Simulation summary

Compound; Case; Theory; Theoretical energy band gap [eV]
PtN₂ (platinum pernitride); (001)-oriented slab, about 12 Å thick; HSE06 hybrid DFT; 0.00